DFT results

| Crystal | System | Functional | Remark | Vapor mole fraction y_i at P_sat = 1 Torr |
|---|---|---|---|---|
| gaseous AlC9H19N2 in the saturated vapor over solid Al2(C7H13N2)2(Me)4 (C7H13N2 has SMILES CC(C)[N-]C1=NCCC1) | molecular crystal, space group P21/c, 2 formula units per primitive cell | r²SCAN+rVV10//rev-vdW-DF2 | the same calculation in rev-vdW-DF2 missed its lab check on differences between like compounds; melting and decomposition are ignored | 1 |